- reaction Rh(acac)(CO)* → Rh(acac)* + CO* on Rh(211), acac: acetylacetonate: rev-vdW-DF2 (remark: this method puts whole depositions too far uphill) energy of reaction with all species adsorbed separately -0.21 eV
- F-Si(111) surface with each top Si atom singly terminated, etch step (*Si)SiF3 + HCl(g) → *SiH + SiClF3(g) (HCl breaking the last Si-Si back bond; once the site has reacted with 2 F2), A$_{cell}$ = 1.15 nm²: r²SCAN+rVV10 (remark: not checked against measurements; an adsorbed atom starts beneath the surface; may include the relief of strain in an etched pit; other bonds change too) E(adsorbed products) − E(separated reactants) -1.10 eV
- clean Mo(110) surface, reaction Mo(CO)6 → Mo(CO)5* + CO* at a full inhibitor layer of 1,2,4-triazole (bound by triazole → C2H3N3*; 2.6 per nm²), in-plane cell area 1.54 nm²: r²SCAN+rVV10 (remark: not checked against measurements; other bonds change too; the inhibitors move aside, over an unknown barrier) reaction energy to the adsorbed products, relative to the separated reactants -2.25 eV
- non-crystalline SiO$_2$ with 4.1 surface OH groups per square nanometer, reaction O-H* + HfCl4 → O-HfCl3* + HCl at a full inhibitor layer of butanoic acid (bound by nPrCOOH + OH* → C4H7O2* + H2O; 3.4 per nm²), less one molecule per cell,, in-plane cell area 1.45 nm²: r²SCAN+rVV10 (remark: not checked against measurements; one patch of a glass that a learned potential made; the separated products may be too high; the slab has a lower form) overall reaction energy, separated reactants to separated products -0.59 eV
- conversion of the ring species cyclo[CH$_2$CH$_2$CH$_2$CH$_2$CH]* to cyclo[CH$_2$CH$_2$CH$_2$CHCH]* with release of H* onto Al/Sc-terminated Al$_3$Sc(111): optB88-vdW//rev-vdW-DF2 (remark: not checked against measurements) energy of reaction with all species adsorbed separately -0.02 eV
- reaction of adsorbed SiCH3 with adsorbed H to give adsorbed CH4 and adsorbed Si on the Si-terminated (10-12) surface of TaSi2: optB88-vdW//rev-vdW-DF2 (remark: not checked against measurements) energy of reaction with all species adsorbed separately 0.30 eV
- amorphous Si$_3$N$_4$ surface with 4.3 NH$_2$ nm⁻² and 4.3 NH nm⁻², reaction N-H* + CoCp2 → N-Co(C5H5)* + CpH (CoCp2 = bis(cyclopentadienyl)cobalt), in-plane cell area 1.16 nm²: optB88-vdW//r²SCAN+rVV10 (remark: not checked against measurements; its edge-sharing tetrahedra may be unusually reactive; its electronic state is in doubt; one patch of a glass that a learned potential made; the slab has a lower form) overall reaction energy, separated reactants to separated products 1.47 eV, desorption energy of the gaseous by-product 1.89 eV
- porous methylated silica glass (SiCOH) containing two CH3 groups per three Si (modeled by Si$_{27}$C$_{18}$O$_{45}$H$_{54}$), reaction Si-CH3 + NH3 → Si-NH2 + CH4 of one molecule with one Si-CH3 bond, for one representative 1.83 Å Si–C bond, attacked Si coordinated by 3 O and 1 C, leaving C by 3 H and 1 Si, at 110°, 110° and 112° to the breaking bond: rev-vdW-DF2 on r²SCAN+rVV10 geometries (remark: the same calculation in r2SCAN+rVV10 missed its lab check on reaction energies; the glass is a bond-switching model) E(reacted glass) + E(gas-phase by-product) − E(pristine glass) − E(gas-phase reactant) -0.61 eV